Computed values

formula, system, method, remark, result
Mo(110) (clean surface), "reaction MoF6 → MoF4* + F* + F* at a full inhibitor layer of butanal (bound by butanal → C4H7O* + ½ H2; 5.9 per nm²), less one molecule per cell,, 1.54 nm² slab cell, gas phase at 10 Pa", transition-state theory on rev-vdW-DF2//r2SCAN+rVV10, "not checked against measurements; from a constrained structure, not a true saddle; the inhibitors move aside, over an unknown barrier; the rate leaves out the wait in a deeper state, so may be far too fast; the top may be a constrained point on the way into the layer; with estimated vibrations", "decadic logarithm of the reverse reaction rate constant, k in s⁻¹, at 400 °C 2.0; base-10 logarithm of the reactive sticking coefficient, 400 °C -1.0"
amorphous SiO2 with 4.1 OH per nm², "reaction O-H* + MoCl5 → O-MoCl4* + HCl at a full inhibitor layer of (dimethylamino)dimethyl(octyl)silane (bound by SiMe2(nOct)(NMe2) + H* → SiC10H23* + C2H7N; 2.8 per nm²), 1.45 nm² cell", rev-vdW-DF2//r2SCAN+rVV10, not checked against measurements; a higher saddle may lie on the way; an unconfirmed saddle; one patch of a glass that a learned potential made; the slab has a lower form, "E_TS − E(separated reactants) 2.82 eV; activation barrier from the adsorbed state 3.62 eV; transition-state destabilization by the inhibitor (positive if raised), inhibited minus uninhibited surface at their respective best sites 3.13 eV"
m-ZrO2(-111) hydroxylated with 4.5 bridging OH nm⁻², "tris(acetylacetonato)ruthenium adsorbed, 1.33 nm² slab cell, gas phase at 10 Pa", transition-state theory on r2SCAN+rVV10, "not checked against measurements; a lower, reacted state exists", "log10 θ_eq of the intact molecule at 250 °C, neglecting reactions -4.5"
bare TiN(100), "reaction Ru(EtCp)(NC4H4) → C11H12NRu* + H* (by C-H scission, on the surface's metal atoms; Ru(EtCp)(NC4H4) = (ethylcyclopentadienyl)(pyrrolyl)ruthenium) at a full inhibitor layer of bis(dimethylamino)dimethylsilane (bound by SiMe2(NMe2)2 → SiC4H12N* + C2H6N*; 1.1 per nm²), 1.78 nm² cell, gas at 10 Pa", transition-state theory on optB88-vdW//r2SCAN+rVV10, not checked against measurements; an unconfirmed saddle; assumes that the H is carried off; its electronic state is in doubt; with estimated vibrations, "base-10 logarithm of the per-site net rate in s⁻¹ at 150 °C, assuming no competing reactions -11.6; base-10 logarithm of the per-site net rate in s⁻¹ at 250 °C, assuming no competing reactions -9.6; base-10 logarithm of the per-site net rate in s⁻¹ at 350 °C, assuming no competing reactions -8.2"
W(110) (clean surface), "reaction AlMe2(OiPr) → AlC4H10O* + CH3* (AlMe2(OiPr) = isopropoxodimethylaluminium) at a full inhibitor layer of butanethiol (bound by BuSH → C4H9S* + ½ H2; 6.1 per nm²), less one molecule per cell,, A = 1.48 nm² per cell", r2SCAN+rVV10, "the inhibitors move aside, over an unknown barrier; the reference layer relaxed to a lower form", atoms-in-molecules (AIM) charge of the reacting W atom at the transition state 0.07 e; atoms-in-molecules (AIM) charge of the reacting Al atom at the transition state 2.01 e; atoms-in-molecules (AIM) charge of the reacting C atom at the transition state -0.52 e
Ru(0001) (clean surface), "reaction C3H7O* + H2 → iPrOH + H* at a full inhibitor layer of isopropanol (bound by iPrOH → C3H7O* + ½ H2; 3.8 per nm²), A = 1.57 nm² per cell", r2SCAN+rVV10, -, d_TS(H–O) of the bond formed in the reaction 1.35 Å; interatomic H–H distance at the TS for a bond that breaks 0.96 Å; O-Ru interatomic distance at the TS geometry (min. of 3 bonds broken in the reaction) 2.23 Å; longest of the 3 scissile O–Ru bond lengths in the TS geometry 3.13 Å; TS imaginary frequency (lower bound) 853 1/cm; ZPE correction to E_TS (reference: separated reactants) 0.08 eV
a-HfO2 with an OH site density of 6.7 sites/nm², "reaction O-H* + Hf(OiPr)4 → O-Hf(OiPr)3* + iPrOH (Hf(OiPr)4 = tetraisopropoxohafnium) at a full inhibitor layer of (dimethylamino)trimethylsilane (bound by SiMe3(NMe2) + H* → SiC3H9* + C2H7N; 2.5 per nm²), less one molecule per cell,, A = 1.19 nm² per cell", rev-vdW-DF2//r2SCAN+rVV10, not checked against measurements; one patch of a glass that a learned potential made, "E_TS − E(separated reactants) -0.71 eV; activation barrier from the adsorbed state 0.33 eV; transition-state destabilization by the inhibitor (positive if raised), inhibited minus uninhibited surface at their respective best sites 1.41 eV; reaction energy with the products still adsorbed, referenced to the separated reactants -0.88 eV; net reaction energy with reactants and products at infinite separation -0.60 eV"
bare amorphous Al2O3 surface, "reaction Ru(EtCp)2 → Ru(EtCp)* + EtCp* (Ru(EtCp)2 = bis(ethylcyclopentadienyl)ruthenium) at a full inhibitor layer of aniline (bound by aniline → C6H6N* + H*; 2.7 per nm²), less one molecule per cell,, A = 1.11 nm² per cell", ωB97M-V//r2SCAN+rVV10, not checked against measurements; one patch of a glass that a learned potential made, "reaction energy with the products still adsorbed, referenced to the separated reactants 2.34 eV"
"Si(100)-(2×1) with two Cl per dimer, one on each dimer atom", "tricarbonyl(trimethylenemethane)ruthenium adsorbed, 1.18 nm² slab cell, gas phase at 10 Pa", transition-state theory on rev-vdW-DF2//r2SCAN+rVV10, not checked against measurements, "log10 θ_eq of the intact molecule at 250 °C, neglecting reactions -10.6"
wurtzite CoO(0001) with 5.7 bridging OH per nm² (a model of cobalt's native oxide), "MoO2Cl2 adsorbed on a full inhibitor layer of 3-hexyne (bound by hexyne + H* → C6H11*; 2.8 per nm²), 1.40 nm² cell, gas at 10 Pa", transition-state theory on HSE06-D3(BJ)//r2SCAN+rVV10, not checked against measurements; with estimated vibrations, "log10 θ_eq of the intact molecule at 400 °C, neglecting reactions -10.3"
Cu(111) (clean surface), "reaction Ru(tmm)(CO)3 → Ru(tmm)(CO)2* + CO* (Ru(tmm)(CO)3 = tricarbonyl(trimethylenemethane)ruthenium) at a full inhibitor layer of butyl(dimethylamino)dimethylsilane (bound by SiMe2(nBu)(NMe2) → SiC8H20N* + ½ H2; 1.3 per nm²), less one molecule per cell,, A = 1.48 nm² per cell", r2SCAN+rVV10, -, transition-state Ru–C distance (reacting atoms) 2.68 Å; transition-state C–Cu distance (reacting atoms) 1.87 Å
"β-Si3N4(0001) with 6.0 OH and 6.0 NH per nm², carrying the product of O-H* + Mo(PhEt)2 → O-Mo(PhEt)(PhEt·H)*", "reaction Mo(PhEt)(PhEt·H)* + H2 → MoH(PhEt)* + PhEt·H2, 1.50 nm² cell, gas at 10 Pa", transition-state theory on HSE06-D3(BJ)//r2SCAN+rVV10, not checked against measurements; a higher saddle may lie on the way; a lower path may exist; the reference surface relaxed to a lower form; the slab has a lower form; the surface rearranged as it relaxed; with estimated vibrations, "base-10 logarithm of the per-site net rate in s⁻¹ at 150 °C, assuming no competing reactions -8.6; base-10 logarithm of the per-site net rate in s⁻¹ at 250 °C, assuming no competing reactions -6.3; base-10 logarithm of the per-site net rate in s⁻¹ at 350 °C, assuming no competing reactions -4.8; base-10 logarithm of the per-site net rate in s⁻¹ at 450 °C, assuming no competing reactions -3.7"